[r²SCAN] Ag3Bi2SbSe6 (space group No. 164): atomic volume = 24.5 Å³/atom
[SevenNet-0 (machine-learned potential)] Ag3Zn3AlSn (space group No. 6) (remark: without LO-TO splitting): ω_max(Γ) = 269 cm^-1
[LDA] Mg6CdZnSe8 (space group Cmmm), +1% biaxial strain in the (100) plane: E_strained − E_unstrained = 1.648 meV atom⁻¹, ⟨σ∥⟩ (tension positive) = 1.415 GPa
[LDA] TaW3Se5Te3 (space group No. 6) (remark: doubtful): average DOS within approximately ±0.4 eV of the Fermi level = 0.289 states/eV per atom
[LDA] HfZrN2O (space group No. 8), ε_biax = +4.5% in the (010) plane: conduction-band effective mass = 2.43 m_e
[PBE] cubic lanthanum aluminium oxide, ε_biax = -2% in the (111) plane: a = 3.782 Å, ρ_calc = 6.571 g/cc, average distance from each atom to its closest neighbor = 2.042 Å, minimum first-shell coordination distance d_min of La = 2.647 Å, first-shell La bond distance (max.) = 2.701 Å, out-of-plane strain ε⊥ for the (111) orientation = 1.007 %; vs experiment: unstrained LaAlO3 (perovskite, Pm-3m): a = 3.78 Å; unstrained LaAlO3 (perovskite, R-3c): density = 6.532 g/cm³ (from unit-cell volume)
[PBEsol] ordered Hf0.5Zr0.5O2 (space group No. 115), ε_[001] = -1%, uniaxial: mean ε_trans = 0.113 %
[PBEsol] Zn2GeSiN4 (space group No. 7), ε_biax = +2.25% in the (001) plane: directionally averaged hole effective mass (harmonic mean) = 1.087 m_e, ⟨σ∥⟩ (tension positive) = 8.384 GPa
[PBEsol] InTe (indium(II) telluride) (space group No. 140), ε_biax = +1% in the (001) plane (remark: without LO-TO splitting): ω_max(Γ) = 183 cm^-1
[PBE] CoZn5O6 (space group No. 156) (remark: doubtful: it includes the strain energy of another functional's geometry): formation energy per atom = -1.28 eV/atom
[optB88-vdW] NaLuO2 (space group No. 141), ε_biax = +2.25% in the (001) plane: calculated bandgap = 3.80 eV
[PBE] rock-salt sodium bromide (space group No. 225): average electronic part of the relative permittivity = 2.831, polarization-averaged long-wavelength refractive index = 1.683, optical birefringence (extraordinary minus ordinary) = 0.000; vs experiment: electronic permittivity = 2.62 (square of refractive index, labelled sodium D line), refractive index = 1.6412 (B1, at 589 nm)
[PBE] Sc2InAlN4 (space group P2/m), -3% biaxial strain in the (010) plane, other dimensions held: E_strained − E_unstrained = 34.25 meV atom⁻¹, ⟨σ∥⟩ (tension positive) = -17.13 GPa
[optB88-vdW] MnTa2NbO8 (space group No. 44) (remark: not the ground state): magnetic moment per atom = 0.33 Bohr magnetons per atom
[PBEsol] Ti6NiZn (space group No. 200): average DOS within approximately ±0.2 eV of the Fermi level = 1.293 states/eV per atom
[PBEsol] Li2SrTaNbO7 (space group I4mm), -3% uniaxial strain along [001]: mean ε_trans = 0.440 %
[PBEsol] MnZnSe2 (space group No. 187): magnetic moment per atom = 1.24 Bohr magnetons per atom
[PET-OMat-S (machine-learned potential)] NiCu3Al3 (space group Cm): atomic volume = 12.7 Å³/atom
[PBEsol] TaV4WC6 (space group No. 174), ε_biax = -1.6% in the (0001) plane: average DOS within approximately ±0.4 eV of the Fermi level = 0.815 states/eV per atom, E_strained − E_unstrained = 9.590 meV atom⁻¹, ⟨σ∥⟩ (tension positive) = -9.927 GPa
[SevenNet-0 (machine-learned potential)] Sn2CSiO8 (space group No. 65) (remark: without LO-TO splitting): ω_max(Γ) = 2298 cm^-1
[PET-OMat-S (machine-learned potential)] Ba3Mg2Hf3Bi10 (space group No. 38) (remark: without LO-TO splitting): ω_max(Γ) = 197 cm^-1
[MACE-MPA-0 (machine-learned potential)] Pb3Ti2SnO9 (space group Pm), +1.6% uniaxial strain along [010], other dimensions held: E_strained − E_unstrained = 1.877 meV atom⁻¹, axial stress under uniaxial loading (tensile positive) = 2.513 GPa
[PBE] NaCl-type vanadium monohydride (remark: without LO-TO splitting): ω_max(Γ) = 996 cm^-1
[PBEsol] In6AsSb5 (space group P3m1), +1% biaxial strain in the (0001) plane: atomic volume = 34.0 Å³/atom